Computed values

With r2SCAN meta-GGA, we obtain for In₄Sn₃O₁₂ (indium tin oxide) (P1) (remark: signs depend on the cell's orientation) a piezoelectric constant d21 of 1.9 pC/N, a piezoelectric constant d22 of -5.8 pC/N, a piezoelectric constant d23 of 4.0 pC/N, a piezoelectric constant d24 of -3.2 pC/N, a piezoelectric constant d25 of -3.4 pC/N and a piezoelectric constant d26 of 6.2 pC/N.
With r2SCAN+rVV10 and r2SCAN, we obtain for Cd₅Te₄S (R3m) (remark: signs depend on the cell's orientation) a piezoelectric constant d15 of 4.1 pC/N, a piezoelectric constant d22 of 1.5 pC/N, a piezoelectric constant d31 of 1.5 pC/N and a piezoelectric constant d33 of -4.0 pC/N.
Calculations on SnV₄O₁₂ (tin vanadium oxide) (C2) with r2SCAN meta-GGA (remark: signs depend on the cell's orientation) yield a piezoelectric constant d34 of 9.9 pC/N and a piezoelectric constant d36 of -4.1 pC/N.
With r2SCAN meta-GGA, we obtain for ZnAl₂GeN₄ (I4̄2m) (remark: signs depend on the cell's orientation) a piezoelectric constant d14 of -2.4 pC/N and a piezoelectric constant d36 of -2.7 pC/N.
With r2SCAN meta-GGA, we obtain for Y3TaO7 (C2221) (remark: signs depend on the cell's orientation) a piezoelectric constant d14 of -1.2 pC/N, a piezoelectric constant d25 of 0.3 pC/N and a piezoelectric constant d36 of -3.5 pC/N.
Calculations on Co-åkermanite (Ca₂CoSi₂O₇) with r2SCAN+U and HSE06 (remark: signs depend on the cell's orientation) yield a piezoelectric constant d14 of 7.0 pC/N and a piezoelectric constant d36 of -2.0 pC/N.
Calculations on InV₃O₈ (indium vanadium oxide) (P1) with r2SCAN+U and HSE06 (remark: signs depend on the cell's orientation) yield a piezoelectric constant d11 of -10.5 pC/N, a piezoelectric constant d12 of 2.5 pC/N, a piezoelectric constant d13 of 4.8 pC/N, a piezoelectric constant d14 of 1.4 pC/N, a piezoelectric constant d15 of 6.8 pC/N and a piezoelectric constant d16 of 3.8 pC/N.
Calculations on Sc₂AlCrO₆ (scandium aluminum chromium oxide) (R3) with r2SCAN+U and HSE06 (remark: signs depend on the cell's orientation) yield a piezoelectric constant d11 of 0.5 pC/N, a piezoelectric constant d14 of -0.4 pC/N, a piezoelectric constant d15 of 0.9 pC/N, a piezoelectric constant d22 of -0.9 pC/N, a piezoelectric constant d31 of -1.1 pC/N and a piezoelectric constant d33 of 8.0 pC/N.
With r2SCAN meta-GGA, we obtain for MgZn₃W₄O₁₆ (magnesium zinc tungsten oxide) (P2) (remark: signs depend on the cell's orientation) a piezoelectric constant d14 of -0.2 pC/N, a piezoelectric constant d16 of 3.0 pC/N, a piezoelectric constant d21 of 0.6 pC/N, a piezoelectric constant d22 of -0.8 pC/N, a piezoelectric constant d23 of -0.6 pC/N and a piezoelectric constant d25 of -0.7 pC/N.
With r2SCAN+U+rVV10 and HSE06, we obtain for Mn2VO9 (P21) (remark: signs depend on the cell's orientation) a piezoelectric constant d34 of 15.3 pC/N and a piezoelectric constant d36 of 3.0 pC/N.
With r2SCAN meta-GGA, we obtain for wurtz-stannite AgCd₂GaS₄ (remark: signs depend on the cell's orientation) a piezoelectric constant d15 of 11.9 pC/N, a piezoelectric constant d24 of 12.1 pC/N, a piezoelectric constant d31 of 3.8 pC/N, a piezoelectric constant d32 of 4.6 pC/N and a piezoelectric constant d33 of -7.4 pC/N.
With r2SCAN meta-GGA, we obtain for Mg₃SeS₂ (Cc) (remark: signs depend on the cell's orientation) a piezoelectric constant d31 of 2.7 pC/N, a piezoelectric constant d32 of 2.7 pC/N, a piezoelectric constant d33 of -5.4 pC/N and a piezoelectric constant d35 of -0.1 pC/N.
With r2SCAN meta-GGA, we obtain for Ba2WO3F4 (Cc) (remark: signs depend on the cell's orientation) a piezoelectric constant d11 of 4.1 pC/N, a piezoelectric constant d12 of 1.8 pC/N, a piezoelectric constant d13 of -4.4 pC/N, a piezoelectric constant d15 of 7.0 pC/N, a piezoelectric constant d24 of 0.6 pC/N and a piezoelectric constant d26 of -2.1 pC/N.
With r2SCAN+rVV10 and r2SCAN, we obtain for In₂SnSe₅ (indium tin selenide) (P1) (remark: signs depend on the cell's orientation) a piezoelectric constant d11 of -5.4 pC/N, a piezoelectric constant d12 of -2.1 pC/N, a piezoelectric constant d13 of 7.1 pC/N, a piezoelectric constant d14 of -13.4 pC/N, a piezoelectric constant d15 of 7.5 pC/N and a piezoelectric constant d16 of -4.6 pC/N.
With r2SCAN+rVV10 and r2SCAN, we obtain for Ba₂SnS₄ (barium tin sulfide) (Ama2) (remark: signs depend on the cell's orientation) a piezoelectric constant d15 of -25.2 pC/N, a piezoelectric constant d24 of 6.0 pC/N, a piezoelectric constant d31 of -9.3 pC/N, a piezoelectric constant d32 of 0.9 pC/N and a piezoelectric constant d33 of 6.6 pC/N.
Calculations on IOF3 (P212121) with r2SCAN+rVV10 and r2SCAN (remark: signs depend on the cell's orientation) yield a piezoelectric constant d14 of -11.8 pC/N, a piezoelectric constant d25 of -12.8 pC/N and a piezoelectric constant d36 of -6.8 pC/N.
Calculations on Zn₃ScGaO₆ (zinc scandium gallium oxide) (R3m) with r2SCAN meta-GGA (remark: signs depend on the cell's orientation) yield a piezoelectric constant d15 of -2.6 pC/N, a piezoelectric constant d22 of 0.8 pC/N, a piezoelectric constant d31 of -0.9 pC/N and a piezoelectric constant d33 of 2.1 pC/N.
Calculations on Al₂CO (P4̄m2) with r2SCAN meta-GGA (remark: signs depend on the cell's orientation) yield a piezoelectric constant d15 of 1.2 pC/N and a piezoelectric constant d31 of 2.1 pC/N.
With r2SCAN meta-GGA, we obtain for Ca₃Ga₄O₉ (calcium gallium oxide) (Cmm2) (remark: signs depend on the cell's orientation) a piezoelectric constant d15 of -3.0 pC/N, a piezoelectric constant d24 of -8.6 pC/N, a piezoelectric constant d31 of -1.4 pC/N, a piezoelectric constant d32 of -0.7 pC/N and a piezoelectric constant d33 of 0.6 pC/N.
Calculations on LiTcO₄·3H₂O (P6₃mc) with r2SCAN+rVV10 and r2SCAN (remark: signs depend on the cell's orientation) yield a piezoelectric constant d15 of -1.5 pC/N, a piezoelectric constant d31 of 0.4 pC/N and a piezoelectric constant d33 of 0.8 pC/N.
With r2SCAN+rVV10 and r2SCAN, we obtain for ZnMoTeO₆ (P2₁2₁2) (remark: signs depend on the cell's orientation) a piezoelectric constant d14 of 0.1 pC/N, a piezoelectric constant d25 of -5.6 pC/N and a piezoelectric constant d36 of -1.0 pC/N.
Calculations on In₂AlP₃ (indium aluminum phosphide) (I4̄m2) with r2SCAN meta-GGA (remark: signs depend on the cell's orientation) yield a piezoelectric constant d15 of 0.2 pC/N and a piezoelectric constant d31 of 0.3 pC/N.
Calculations on CrMoO₄ (chromium molybdenum oxide) (I4₁md) with r2SCAN+U and HSE06 (remark: signs depend on the cell's orientation) yield a piezoelectric constant d15 of -2.6 pC/N, a piezoelectric constant d31 of 1.6 pC/N and a piezoelectric constant d33 of -6.0 pC/N.
Calculations on CsMnP₄O₁₂ (P2₁) with r2SCAN+U and HSE06 (remark: signs depend on the cell's orientation) yield a piezoelectric constant d14 of -6.5 pC/N, a piezoelectric constant d16 of -4.8 pC/N, a piezoelectric constant d21 of 0.8 pC/N, a piezoelectric constant d22 of -2.2 pC/N, a piezoelectric constant d23 of -1.2 pC/N and a piezoelectric constant d25 of -0.6 pC/N.